1. gas-phase dissociative electron attachment e⁻ + nPrCHO → CH3CH2CH2CO + H⁻, parent molecule: butanal: PBE0-D3(BJ)//ωB97X-D3(BJ) (remark: not checked against measurements) E_th (thermochemical, 0 K) 3.06 eV
2. the gas-phase dissociative ionization e⁻ + Mo(SiH3)F5 → MoF5⁺ + SiH3 + 2 e⁻: B2GP-PLYP-D3(BJ)//ωB97X-D3(BJ) (remark: not checked against measurements) E_th (thermochemical, 0 K) 10.98 eV